First-principles data

1. vanadium disilicide (I4/mmm, No. 139): r²SCAN states at the Fermi level 0.38 per eV per atom
2. LiYbNb₂O₆F (I4̄m2, No. 119): r²SCAN volume 13 Å³ per atom
3. Pd₅AuBi₂ (Pmma, No. 51): r²SCAN interband ε2 (0.5 eV) 75, interband ε2 (0.75 eV) 44, interband ε2 (1 eV) 31, interband ε2 (1.25 eV) 25, interband ε2 (1.5 eV) 23, interband ε2 (2 eV) 18
4. La₆CBi₂N (Fm3̄m, No. 225): r²SCAN+rVV10 mean Bader basin volume (La) 24.8 Å³, mean Bader basin volume (C) 17.3 Å³, mean Bader basin volume (Bi) 45.9 Å³, mean Bader basin volume (N) 14.9 Å³